Calculated properties

Q: What does DFT-PBEsol give for Hf3NbV8 in Cm (remark: doubtful: it relaxed to a cell whose proportions differ from the given one's by over 8%)?
A: The mean density of states in a window of roughly ±0.4 eV centred on EF is 1.696 states/eV per atom.

Task: estimate the GAM result for a neutral Ti monovacancy (15-fold site) in Ni₇Ti₆ in No. 166 (52-atom cell, Ti-rich) (remark: doubtful: it includes the strain energy of another functional's geometry).
Answer: formation enthalpy 3.80 eV

Task: estimate the DFT-HSE06 result for HfRh6SiP3 in P-6.
Answer: mean density of states in a window of roughly ±0.4 eV centred on EF 0.307 states/eV per atom, elastic constant C11 360.8 GPa, elastic constant C12 144.9 GPa, elastic constant C13 172.0 GPa, elastic constant C33 254.1 GPa and elastic constant C44 -12.86 GPa

Q: What does HISS give for K3H2Cl in P-3m1?
A: The elastic constant C44 is 11.98 GPa, the polycrystalline Poisson's ratio ν (Hill average) is 0.226, the isotropic aggregate VP is 4.148 km s⁻¹, the speed of sound (shear waves, polycrystal) is 2.469 km s⁻¹ and the θD from the mean sound velocity is 275.8 K.

Q: What does DFT-r2SCAN give for neutral interstitial P in lead borophosphate (PbBPO₅) in No. 152 (24-atom cell)?
A: The displacement d_max of the most displaced host atom is 0.897 angstrom.

Task: estimate the DFT (LDA) result for Cl at the Br position in CoSrO₂Br in No. 63 (1 in 6).
Answer: mean density of states in a window of roughly ±0.4 eV centred on EF 0.646 states/eV per atom, spin polarization near the Fermi level -91.23 %, net spin magnetic moment per cell 11.99 μB and highest spin moment of any atom 1.610 μB

Q: What does DFT-PBEsol give for Ru substituting for Ge (next to 3 Co and 6 Ti) in TiCoGe in P31m (1 in 9) (remark: doubtful: it relaxed to a cell whose proportions differ from the given one's by over 8%)?
A: The mean density of states in a window of roughly ±0.4 eV centred on EF is 0.874 states/eV per atom, the net spin magnetic moment per cell is 0.000 μB and the highest spin moment of any atom is 0.000 μB.

Q: What does DFT-PBEsol give for a (110)-oriented surface of Ga₂AsBi in No. 122 (14.9 Å film)?
A: The γ_surf is 0.54 J/m2.

Q: What does DFT-PBEsol give for HgAg₂SiS₃Se in No. 8?
A: The CBM effective mass is 0.12 m_e.

Q: What does DFT-r2SCAN give for neutral Y on the Li site (site 2 of 2) in ScYLi₂Se₄ in No. 10 (32-atom cell, from the pure elements)?
A: The formation enthalpy is -0.60 eV.

Task: estimate the DFT-r2SCAN result for a (110)-oriented surface of AgAuScY in No. 99 (9.7 Å film).
Answer: nearest-neighbor distance averaged over all atoms 2.857 angstrom, film thickness t from the outermost nuclear positions 7.638 angstrom and shortest interatomic distance 2.760 angstrom

Task: estimate the SOGGA result for a (100)-oriented surface of AlRu₄Ti₃ in No. 139 (10.7 Å film).
Answer: calculated VBM–CBM gap 0.00 eV

Task: estimate the DFT-r2SCAN result for a (112̄0)-oriented surface of MnSc₂MgO₆ in No. 148 (5.3 Å film).
Answer: EA 4.63 eV

Q: What does PET-OMAD-S (machine-learned potential) give for a (100)-oriented surface of ZrZn₂Ge₂ in No. 63 (7.6 Å film)?
A: The γ_surf is 1.38 J/m2.

Task: estimate the PBEsol+DMFT result for Be at the Si position in epsilon-cobalt monosilicide (12.5% Be).
Answer: largest long-lived d-shell local moment in the paramagnetic state 0.173 μB and maximum instantaneous local moment of a d shell 1.292 μB

Q: What does DFT-HSE06 give for a (100)-oriented surface of AlGa₃Zr₃ in No. 12 (9.7 Å film)?
A: The calculated VBM–CBM gap is 0.00 eV.

Task: estimate the DFT-HSE06 result for the (100) surface of KSr2RuO5 in Immm (7.7 Å film) (remark: not the ground state).
Answer: total magnetic moment per atom 0.33 μ_B/atom

Task: estimate the SCAN result for MoTi₂ZrGe₂ in No. 99.
Answer: mean density of states in a window of roughly ±0.4 eV centred on EF 0.625 states/eV per atom

Q: What does DFT-HSE06 give for Zr at the La position in TaLaBa₂O₆ in No. 148 (1 in 4)?
A: The calculated largest energy gap near the Fermi level is 4.434 eV and the calculated energy gap between occupied and unoccupied states is 0.000 eV.

Task: estimate the HISS result for a neutral Sb vacancy in Na3Mn2SbO6 in C2/m (48-atom cell).
Answer: calculated largest energy gap near the Fermi level 3.243 eV, calculated energy gap between occupied and unoccupied states 3.243 eV, net spin magnetic moment per cell 1 μB and highest spin moment of any atom 4.467 μB

Task: estimate the SOGGA result for La substituting for Er in Cs2NaErCl6 in Fm-3m (1 in 4) (remark: doubtful: the cells may be in different spin or electronic states, so their differences needn't come from the stated change).
Answer: energy of substitution -1.04 eV

Task: estimate the BLYP result for a (112̄0)-oriented surface of AgBaF₆ in No. 166 (11.3 Å film).
Answer: mean density of states in a window of roughly ±0.2 eV centred on EF 0.517 states/eV per atom

Task: estimate the WC result for Sr₄Al₂Ge₂BiAs in No. 6.
Answer: ΔHf -0.65 eV per atom

Task: estimate the DFT-PBEsol result for Cd at the Al position in AlZnCu₂Se₄ in No. 121 (1 in 4).
Answer: energy of substitution 1.51 eV